First-principles data

compound, space group, method, density of states within about 0.4 eV of the Fermi level [states/eV per atom]
Pt2PdZn4, "I4/mmm, No. 139", r2SCAN+SOC, 0.268
Zr2S, "P6_3/mmc, No. 194", OFR2, 0.530